HSE06 gives Cu2TlInTe4 (space group C2) (remark: doubtful: it includes the strain energy of another functional's geometry) an excess enthalpy over a mechanical mixture of I4̄2d CuInTe₂ and I4̄2d CuTlTe₂ of 0.655 meV per atom.